Simulation summary

r²SCAN run on MgInGaO4 in P4122, (001) surface (remark: may be polar) finished: E_surf = 2.1 J/m^2
r2SCAN+rVV10 run on Zn₂HgTe₃(010) in Imm2, No. 44 finished: E_surf = 0.4 J/m^2
r²SCAN run on Hg₆Dy(001) in P4/mmm, No. 123 finished: E_surf = 0.5 J/m^2
r2SCAN+rVV10 run on Sc2SiTe4 in C2/m, (100) surface finished: E_surf = 0.2 J/m^2
r²SCAN run on D022 titanium trialuminide(110) finished: E_surf = 1.9 J/m^2
r²SCAN run on Sn₂AlZr₅(411) in I4/mcm, No. 140 finished: E_surf = 1.7 J/m^2
r2SCAN+rVV10 run on SnZnAsP(001) in I2₁2₁2₁, No. 24 (remark: may be polar) finished: E_surf = 1.1 J/m^2
r²SCAN run on GaCo₃Fe₂(0001) in P3̄m1, No. 164 finished: E_surf = 2.5 J/m^2
r²SCAN run on Rb₄Cs₂O(001) in I4/mmm, No. 139 finished: E_surf = 0.1 J/m^2
r²SCAN run on CaNb2O6 in Pbcn, (310) surface finished: E_surf = 1.1 J/m^2
r2SCAN+D4 run on Ga₂Ac₂Te(101̄1) in R3̄m, No. 166 finished: E_surf = 1.2 J/m^2
r2SCAN+rVV10 run on Sc₃LaS₆(101̄) in P2₁/m, No. 11 finished: E_surf = 0.9 J/m^2
r²SCAN run on Zn₂V₃TiC₂(0001) in P3m1, No. 156 finished: E_surf = 1.7 J/m^2
r²SCAN run on Al₂PtHf₆(112̄1) in P6̄2m, No. 189 finished: E_surf = 1.9 J/m^2
r²SCAN run on Ir₃VHf₂(213̄1) in R3̄m, No. 166 finished: E_surf = 2.6 J/m^2
r²SCAN run on AlTi₄C₂(130) in Cmcm, No. 63 finished: E_surf = 2.0 J/m^2